compound & space group & theory & result \\
\hline
Li2FeO2 & C2/m & r²SCAN+U & closest Li–O contact distance 1.92 Å; closest Fe–O contact distance 2.02 Å \\
BaCuHg$_{2}$F$_{8}$ & P$\bar{1}$, triclinic & DFT-r2SCAN & closest Cu–F contact distance 1.86 Å; closest Hg–F contact distance 2.27 Å; closest Ba–F contact distance 2.55 Å \\
Cs2MgCdBr6 & R-3m & r²SCAN+rVV10 & closest Mg–Br contact distance 2.65 Å; closest Cd–Br contact distance 2.74 Å; closest Cs–Br contact distance 3.83 Å \\
TaRh$_{2}$ & Cmmm, orthorhombic & DFT-r2SCAN & closest Ta–Rh contact distance 2.65 Å \\
Y$_{2}$Pt$_{3}$Al$_{9}$ & C2/c, monoclinic & DFT-r2SCAN & closest Pt–Al contact distance 2.55 Å; closest Y–Al contact distance 3.02 Å \\
Ge$_{2}$P$_{2}$S$_{6}$ & P2$_{1}$/c, monoclinic & DFT-r2SCAN & closest P–S contact distance 2.03 Å; closest Ge–S contact distance 2.43 Å \\
RbSb$_{2}$(C$_{2}$O$_{4}$)F$_{5}$ & P2$_{1}$2$_{1}$2$_{1}$, orthorhombic & DFT-r2SCAN & closest C–O contact distance 1.22 Å; closest Sb–F contact distance 1.96 Å; closest Rb–F contact distance 2.82 Å \\
Ti$_{2}$Co$_{3}$Ni & R$\bar{3}$m, rhombohedral & DFT-r2SCAN & shortest Co–Co distance 2.33 Å; closest Co–Ni contact distance 2.40 Å; closest Ti–Co contact distance 2.74 Å \\
kolbeckite (ScPO$_{4}$·2H$_{2}$O) & - & DFT-r2SCAN & closest H–O contact distance 0.97 Å; closest P–O contact distance 1.54 Å; closest Sc–O contact distance 2.06 Å \\
MnFe$_{2}$Ir & P4/mmm, tetragonal & DFT-r2SCAN & shortest Fe–Fe distance 2.58 Å; closest Mn–Ir contact distance 2.58 Å \\
Y$_{2}$AuC & P6$_{3}$/mmc, hexagonal & DFT-r2SCAN & closest Y–C contact distance 2.52 Å; closest Y–Au contact distance 3.02 Å \\
Li$_{3}$ReH$_{8}$ & Cm, monoclinic & DFT-r2SCAN & closest Re–H contact distance 1.67 Å; closest Li–H contact distance 1.85 Å \\
Sr$_{5}$Pt$_{2}$In & I4/mcm, tetragonal & DFT-r2SCAN & shortest Pt–Pt distance 2.84 Å; closest Sr–Pt contact distance 3.19 Å; closest Sr–In contact distance 3.56 Å \\
RbCdPuSe$_{3}$ & Cmcm, orthorhombic & r²SCAN+rVV10 & closest Cd–Se contact distance 2.60 Å; closest Pu–Se contact distance 2.95 Å; closest Rb–Se contact distance 3.43 Å \\
La$_{2}$Ni$_{6}$Al & P$\bar{3}$m1, trigonal & DFT-r2SCAN & closest Ni–Al contact distance 2.45 Å; closest La–Ni contact distance 2.76 Å \\
SrPt$_{4}$Sn$_{12}$ & Im$\bar{3}$, cubic & DFT-r2SCAN & closest Pt–Sn contact distance 2.68 Å; closest Sr–Sn contact distance 3.60 Å \\